Simulation summary

Compound	Space group	Case	Theory	Remark	Result	lab value
InGa₂As₃	I-4m2	(001) plane strained biaxially by -1.2%	PBEsol	-	lattice strain Δd/d_0 of the (001) planes 1.080 %	-
PbGe	P6₃mc	(11-20) plane strained biaxially by +0.75%	LDA	-	density of states within about 0.2 eV of the Fermi energy 0.110 states/eV per atom; strain energy per atom 1.042 meV atom⁻¹; average of the two in-plane principal stresses (tension taken as positive) 0.734 GPa	-
BaPbSi₂O₆	Amm2	-	PBEsol	-	electron effective mass m* 0.49 m_0	-
TaNbN2	Cm	-	PET-MAD-S 1.6 (machine-learned potential)	-	ΔE_f -1.13 eV atom⁻¹	-
ZnTe	F-43m	-0.5% biaxial strain in the (001) plane	PBE	doubtful	ε_s 12.0	unstrained ZnTe (zincblende, F-43m): static permittivity 9.7 (300 K)
Rb₃Cl₂Br	P-6m2	-2.4% strain applied along the [0001] axis	HSE06@PBE	-	calculated band gap 5.45 eV	-
GaAlNAs	Pmm2	-	PET-MAD-S 1.6 (machine-learned potential)	-	ΔE_f -0.47 eV atom⁻¹	-
NbMo3	Cmmm	+2% uniaxial strain along [010], other dimensions held	optB88-vdW	-	density of states within about 0.2 eV of the Fermi energy 0.538 states/eV per atom; average v_F 6.951 10⁵ m/s; strain energy per atom 7.020 meV atom⁻¹; uniaxial normal stress (compression negative) 6.879 GPa	-
GaOCl	-	ultrathin sheet	HSE06@PBE	-	calculated lowest direct band-gap energy E_dir 2.771 eV	-
Pd₂InAl₃	Fmm2	(100) plane strained biaxially by +2%	PBE	-	density of states within about 0.2 eV of the Fermi energy 0.403 states/eV per atom	-
BaPbFeBiO6	F-43m	spins alternating (001) planes	PBEsol	-	lattice parameter a 8.203 Å; mass per unit volume 8.488 g/cm^3; mean distance to the closest neighbouring atom 2.123 Å	-
HfTa2Nb2C5	R-3m	-3% biaxial strain in the (0001) plane	WC	-	density of states within about 0.2 eV of the Fermi energy 0.299 states/eV per atom	-